MACE-MPA-0 (machine-learned potential) run on ordered Mg0.25Cd0.5Zn0.25O (Imma) finished: compression modulus = 139 GPa
PET-MAD-S 1.6 (machine-learned potential) run on MoTi5C3N3 (P3m1) finished: compression modulus = 271 GPa
GGA-PBEsol run on Ba4Po3Te (Pm-3m) finished: compression modulus = 30 GPa
HSE run on RhCaSi (P4/nmm) finished: compression modulus = 54 GPa
MACE-MPA-0 (machine-learned potential) run on La2RuGaSb (P4/mmm) finished: compression modulus = 62 GPa
PBE0-1/3 run on KLi4NBr2 (R-3m) finished: compression modulus = 31 GPa
MACE-MPA-0 (machine-learned potential) run on ZnCa3O4 (I4/mmm) finished: compression modulus = 109 GPa
PET-MAD-S 1.6 (machine-learned potential) run on Sn3Se2Te (C2/c) finished: compression modulus = 42 GPa
GGA-PBEsol run on MgAgCaSi2 (I-4m2) finished: compression modulus = 71 GPa
GGA-PBEsol run on Ba2Cu3AgO4 (C2/m) finished: compression modulus = 73 GPa
SevenNet-l3i5 (machine-learned potential) run on Cu2CoSrO4 (P4/mmm) finished: compression modulus = 86 GPa
MACE-MPA-0 (machine-learned potential) run on In4NSbPAs (Cm) finished: compression modulus = 62 GPa
GGA-PBEsol run on Cu4Zn5 (I4/mmm) finished: compression modulus = 132 GPa
PET-OMAD-S (machine-learned potential) run on Ir2Pt (P-3m1) finished: compression modulus = 318 GPa
HSE12s run on Zn2HgBeMg2Te6 (C2) finished: compression modulus = 45 GPa
SevenNet-0 (machine-learned potential) run on ordered Zr0.5Ti1.5BS (P3m1) finished: compression modulus = 163 GPa
GGA-PBEsol run on ordered Sc2Se2.5S0.5 (Pm) finished: compression modulus = 44 GPa
GGA-PBEsol run on SnSrSe2 (P4/mmm) finished: compression modulus = 50 GPa
PET-MAD-S 1.6 (machine-learned potential) run on GaSrNaF6 (P312) finished: compression modulus = 60 GPa
GGA-PBEsol run on Os2YLaGe2Si4 (Amm2) finished: compression modulus = 128 GPa
optPBE-vdW run on TiBaN2 (P4/nmm) finished: compression modulus = 105 GPa
r²SCAN run on Cs4H4TeS3 (Cm) finished: compression modulus = 13 GPa
PET-OMAD-S (machine-learned potential) run on SnPdTi6 (Pm-3) finished: compression modulus = 123 GPa
PET-OMat-S (machine-learned potential) run on MnZr3O (Pm-3m) finished: compression modulus = 125 GPa
MACE-MPA-0+D3(BJ) (machine-learned potential) run on Ga2InTeSSe (Cm) finished: compression modulus = 27 GPa
HSE run on RhZrHf2 (P4/mmm) finished: compression modulus = 130 GPa
PET-OMat-S (machine-learned potential) run on LaCaNO (R3m) finished: compression modulus = 99 GPa
HSE run on RuNb2 (P-3m1) finished: compression modulus = 240 GPa
GGA-PBEsol run on K2TlInO4 (P2/m) finished: compression modulus = 89 GPa
PET-OMat-S (machine-learned potential) run on AlNi2Fe2 (R-3m) finished: compression modulus = 172 GPa
GGA-PBEsol run on VMnIn (I4mm) finished: compression modulus = 168 GPa
SG4 run on ordered Cs0.5Rb0.5NaS (P4mm) finished: compression modulus = 22 GPa